Calculations on rutile TiO2 with 1 Be for Ti and 2 Ta for Ti in 16 formula units (lowest arrangement found, stress-free, space group Cm, the ideal rutile cell's axes a ≤ b) with r²SCAN+rVV10 (remark: not checked against measurements; the rutile cell is partly reconstructed; the rutile cell can't hold a distortion that may lower it) yield a length of lattice vector a of 4.597 Å, a lattice parameter b of 4.654 Å, a unit-cell edge length c of 2.950 Å, a V/f.u. of 31.56 Å3 and a largest cell-angle deviation Δθ_max from 90° of 0.1 deg.

Calculations on AlAuY (Pnma) (axes b < a < c) with r2SCAN yield a length of lattice vector a of 7.200 Å, a lattice parameter b of 4.454 Å and a cell parameter along the c axis of 7.762 Å.